Computed values

Within r²SCAN+rVV10, the reaction O-H* + Mn(iPr-amd)2 → O-Mn(iPr-amd)* + HiPr-amd (first ligand exchange; iPr-amd = N,N'-diisopropylacetamidinato) on hydroxylated α-Al2O3 substrate, (0001) face, bridging OH site density 15.3 nm⁻² (1.37 nm² cell) (remark: not checked against measurements; a bond of the adsorbed molecule has already changed) is found to have an adsorption energy before reaction (negative if bound) of -1.37 eV.
Within RPBE//r²SCAN+rVV10, the etch step NF3(g) → F (on 1 Ta) + NF2 (on 1 Ta) (NF3 breaking its N-F bond) on clean TaC(100) (1.29 nm² cell) (remark: not checked against measurements) is found to have an adsorption energy before reaction (negative if bound) of 0.18 eV and a reaction energy (from the separated reactants to the product) of -3.48 eV.
The reaction H2O → OH* + H* (dissociative adsorption) on Al(111) clean surface (1.10 nm² cell) was studied in RPBE//r²SCAN+rVV10 (remark: not checked against measurements), where its adsorption energy before reaction (negative if bound) equals -0.06 eV, its reaction energy (from the separated reactants to the product) equals -0.15 eV and its reaction energy (from the separated reactants to the product, at the best site found) equals -0.33 eV.
Within rev-vdW-DF2//r²SCAN+rVV10, the etch step (*O)3Zr(OH) + HCl(g) → (*O)3ZrCl + H2O(g) (HCl replacing OH; Zr in place of the reacting Si atom) on α-cristobalite SiO2(101) surface with 4.9 single silanols/nm² (1.63 nm² cell) (remark: not checked against measurements) is found to have an adsorption energy before reaction (negative if bound) of -0.49 eV.
Within RPBE//r²SCAN+rVV10, the reaction MoOCl4 → MoOCl3* + Cl* (dissociative adsorption) on bare Rh(111) (0.99 nm² cell) (remark: not checked against measurements; its electronic state is in doubt; r2SCAN+rVV10's magnetism here may be an artefact) is found to have an adsorption energy before reaction (negative if bound) of -1.09 eV, a reaction energy (from the separated reactants to the product) of -1.63 eV and a reaction energy (from the separated reactants to the product, at the best site found) of -1.76 eV.
The etch step Br2(g) → Br (on 1 O) + Br (on 1 Sn) (Br2 breaking its Br-Br bond) on bare rutile SnO2(110) (1.29 nm² cell) was studied in RPBE//r²SCAN+rVV10 (remark: not checked against measurements; sensitive to the slab's thickness), where its adsorption energy before reaction (negative if bound) equals -0.19 eV and its reaction energy (from the separated reactants to the product) equals -0.05 eV.
The reaction Si3H8(g) → Si2H5* + SiH3* (dissociative adsorption; Si2H5 goes to the Ge atom and SiH3 to the Sn atom) at neighbouring atoms of two dimers in one row (bare Ge and bare Sn) on otherwise H-passivated Ge(001)-2×1 surface (2.56 nm² cell) was studied in HSE06-D3(BJ)//r²SCAN+rVV10 with a ωB97M-V cluster correction (remark: not checked against measurements), where its adsorption energy before reaction (negative if bound) equals -0.77 eV and its reaction energy (from the separated reactants to the product) equals -2.26 eV.
The reaction TiCl4 → TiCl3* + Cl* (dissociative adsorption) on clean (001) facet of monoclinic WO3 (1.08 nm² cell) was studied in RPBE//r²SCAN+rVV10 (remark: not checked against measurements), where its adsorption energy before reaction (negative if bound) equals 0.59 eV, its reaction energy (from the separated reactants to the product) equals 1.02 eV and its reaction energy (from the separated reactants to the product, at the best site found) equals 1.47 eV.
The reaction AlMe2(OiPr) → AlMe(OiPr)* + Me* (dissociative adsorption) on Cu(111) clean surface (0.88 nm² cell) was studied in r²SCAN+rVV10 (remark: not checked against measurements), where its adsorption energy before reaction (negative if bound) equals -1.56 eV and its reaction energy (from the separated reactants to the product) equals -1.48 eV.
Within r²SCAN+rVV10, the ligand transfer F* + GeCl4 → Cl* + GeFCl3, which hands Cl to the added Al atom (originally bonded to 5 F) on α-AlF3(01-12) with one added AlF3 unit (1.92 nm² cell) (remark: not checked against measurements) is found to have an adsorption energy before reaction (negative if bound) of -0.72 eV, a reaction energy (from the separated reactants to the adsorbed products, before desorption) of 0.26 eV and a reaction energy (from the separated reactants to the separated products, in the surface's lowest form found) of 0.39 eV.
Within r²SCAN+rVV10, the etch step CH3F(g) → CH3 (on 1 Ni) + F (on 1 Ni) (CH3F breaking its C-F bond) on clean NiO(100) (1.38 nm² cell) (remark: not checked against measurements; no Hubbard U) is found to have an adsorption energy before reaction (negative if bound) of -0.49 eV and a reaction energy (from the separated reactants to the product) of 0.47 eV.
The ligand transfer F* + MoO2Cl2 → Cl* + MoO2FCl, which hands Cl to a top La atom (originally bonded to 9 F) on LaF3(0001) slab (1.33 nm² cell) was studied in r²SCAN+rVV10 (remark: not checked against measurements), where its adsorption energy before reaction (negative if bound) equals -1.39 eV.